DFT results

| compound | space group | case | functional | remark | result | experiment |
|---|---|---|---|---|---|---|
| Ag<sub>2</sub>HfSO<sub>6</sub> | Fm-3m | at 10 GPa | r2SCANh | - | theoretical electronic band gap 3.79 eV | - |
| Co<sub>2</sub>PdPtMn<sub>8</sub> | C2/m | - | HSE | doubtful: the cell isn't fully relaxed | theoretical electronic band gap 0.00 eV | - |
| Fe<sub>2</sub>PtNiSi<sub>4</sub> | Amm2 | - | OFR2 | - | magnetic moment per atom 0.31 μ_B/atom | - |
| moissanite-6H (SiC) | - | started as P63mc | r2SCAN-L | - | enthalpy of formation -0.30 eV atom⁻¹ | formation enthalpy -65.2 kJ/mol (6H, 298 K) |
| Na3Cu3P2S8 | P1 | - | PET-OMat-S (machine-learned potential) | - | incompressibility 42 GPa | - |
| CoGe<sub>2</sub> | C2/m | +3% biaxial strain in the (001) plane | r²SCAN | - | electronic DOS in a window of about ±0.2 eV centered on the Fermi energy 0.522 states/eV per atom; E<sub>strained</sub> − E<sub>unstrained</sub> 17.57 meV/atom; average in-plane stress (tensile positive) 6.261 GPa | - |
| C6H14P4O4Te2 | P-1 | +2.4% biaxial strain in the (001) plane | rVV10 | - | directional harmonic mean hole mass ⟨1/m<sub>h</sub>*⟩⁻¹ 2.493 m_e; E<sub>strained</sub> − E<sub>unstrained</sub> 0.948 meV/atom; average in-plane stress (tensile positive) 0.447 GPa | - |
| C2N2Te2 | P212121 | - | PET-OMAD-S+D3(BJ) (machine-learned potential) | - | atomic volume 21.5 Å3/atom | - |